First-principles data

Formula & Symmetry & System & Method & Remark & E_strain [meV per atom] & Mean biaxial stress (tension positive) [GPa] \\
\hline
black orthorhombic CsPbI3 & - & (001) biaxial strain, ε = +0.75% & DFT-PBEsol & - & 0.132 & 0.175 \\
intermetallic TiFe3Al2 & P4/mmm, No. 123 & (001) biaxial strain, ε = -1.2% & DFT-PBEsol & - & 3.834 & -4.060 \\
cesium hydride (CsH) & Pm-3m, No. 221 & ε_biax = +3% in the (111) plane, all other strains zero & PET-OMAD-S (machine-learned potential) & - & 4.169 & 0.794 \\
intermetallic Fe5Co2Pd & I-4m2, No. 119 & (001) biaxial strain, ε = +1% & SevenNet-0 (machine-learned potential) & doubtful: it relaxed to a cell whose proportions differ from the given one's by over 8% & 1.047 & 1.490 \\